First-principles data

r²SCAN+rVV10 predicts that the band of the umbrella of CH3 bonded to Si (one mode per cell) at the reacting site after the step SiH3CH3(g) → SiH2CH3* + H* (at the two atoms of one dimer (bare Ge and bare Ge)) on otherwise H-covered Si(001)-2×1 (2.4 nm² cell) (remark: the product may have lower forms) has a harmonic wavenumber of 1261 cm-1 and a harmonic wavenumber with D in place of H of 990 cm-1.